1. substrate-free Hf0.5Zr0.5O2 film with a thickness of 6 cation layers, cut parallel to the (100) plane of the polar Pca21 crystal, polar direction c, Hf and Zr on alternate planes, 1×2 cell, adsorbate-free, 1 Ba on the Hf sublattice with 1 O vacancy per 51 Å² cell, dopants in the innermost layers: LDA on r2SCAN+rVV10 geometries (remark: not checked against measurements) solution energy (taking up rock-salt BaO and giving off monoclinic HfO2) 1.248 eV per Ba